With r2SCAN meta-GGA, we obtain for D03 SnCu<sub>3</sub> (remark: has imaginary modes) a min. phonon freq. (imag. as negative) of -56 cm⁻¹ and a maximum phonon frequency of 207 cm⁻¹. Calculations on Nb<sub>6</sub>SrO<sub>16</sub> [#38] with r2SCAN meta-GGA (remark: has imaginary modes) yield a min. phonon freq. (imag. as negative) of -203 cm⁻¹, a maximum phonon frequency of 958 cm⁻¹ and a highest LO phonon frequency at Γ of 942 cm⁻¹. Calculations on Tb<sub>2</sub>Ba<sub>3</sub>O<sub>5</sub>Cl<sub>2</sub> [#139] with r2SCAN meta-GGA (remark: has imaginary modes) yield a min. phonon freq. (imag. as negative) of -102 cm⁻¹, a maximum phonon frequency of 721 cm⁻¹ and a highest LO phonon frequency at Γ of 721 cm⁻¹. With r2SCAN meta-GGA, we obtain for MoNb<sub>2</sub>O<sub>8</sub> [#1] (remark: has imaginary modes) a min. phonon freq. (imag. as negative) of -62 cm⁻¹, a maximum phonon frequency of 1047 cm⁻¹ and a highest LO phonon frequency at Γ of 994 cm⁻¹. Calculations on (NH4)2VO(P2O7) [P4bm] with r²SCAN+U+rVV10 (remark: has imaginary modes) yield a min. phonon freq. (imag. as negative) of -196 cm⁻¹, a maximum phonon frequency of 3539 cm⁻¹ and a highest LO phonon frequency at Γ of 3539 cm⁻¹. Calculations on In<sub>3</sub>AsO<sub>7</sub> [#20] with r2SCAN meta-GGA (remark: has imaginary modes) yield a min. phonon freq. (imag. as negative) of -73 cm⁻¹, a maximum phonon frequency of 861 cm⁻¹ and a highest LO phonon frequency at Γ of 861 cm⁻¹. With r2SCAN meta-GGA, we obtain for Sr3Sc2O6 [I4/mmm] (remark: has imaginary modes) a min. phonon freq. (imag. as negative) of -70 cm⁻¹, a maximum phonon frequency of 732 cm⁻¹ and a highest LO phonon frequency at Γ of 732 cm⁻¹. Calculations on potassium hexafluorozirconate [#63] with r2SCAN meta-GGA (remark: has imaginary modes) yield a min. phonon freq. (imag. as negative) of -36 cm⁻¹, a maximum phonon frequency of 565 cm⁻¹ and a highest LO phonon frequency at Γ of 564 cm⁻¹.